DFT results

InKSb₃P (Pnma, #62), temperature: 300, doping: 19 by r2SCAN with spin-orbit coupling → transport effective mass at an electron density of 10¹⁹ cm⁻³ and 300 K 0.44 m₀, maximum n-type power factor at 300 K (τ = 10 fs) 15.9 μW/(cm K²), maximum n-type power factor along the best axis at 300 K (τ = 10 fs) 29.8 μW/(cm K²), hole inertial (conductivity) effective mass at 300 K for p = 10¹⁹ cm⁻³ 0.31 m₀, p-type PF_max (300 K, τ = 10 fs) 5.6 μW/(cm K²), (S²σ)_max for hole doping along the highest-PF axis (CRTA, τ = 10 fs, T = 300 K) 12.4 μW/(cm K²)